Calculated properties

Task: estimate the r2SCAN result for an O atom (bonded to 2 Ga and 1 Zn; 2.84 Å from the defect) at an O vacancy (charge +2; the missing O was bonded to 2 In and 1 Ga; nearest metals In at 2.1 Å, In at 2.5 Å, Ga at 2.6 Å, Ga at 3.2 Å and Zn at 3.6 Å) in amorphous InGaZnO4 of low density (5.53 g/cm³) (remark: not checked against measurements; a learned potential made the glass; includes a lasting rearrangement of the glass; without the cell's charged background, about 0.2 eV higher per unit of positive charge; with the core hole its sign may differ).
Answer: initial-state ΔBE(O 1s) vs. the O mean in the defect-free film 0.08 eV and initial-state O 1s core-level binding energy shift relative to the same atom in the defect-free structure 0.33 eV